Simulation summary

Formula; Space group; System; Method; Remark; Result
V4Fe7RhSi4; P-43m; at the lattice parameters of Mn4Fe7RhSi4; DFT (r2SCAN); doubtful; "electronic density of states near the Fermi level (within about 0.4 eV) 0.675 states/eV per atom; electron spin polarization in an energy window around E_F 50.09 %; maximum local spin moment 1.168 μ_B"
TiNb3S4Se4; P3m1; -; r²SCAN+D3(BJ); doubtful; electronic density of states near the Fermi level (within about 0.4 eV) 0.367 states/eV per atom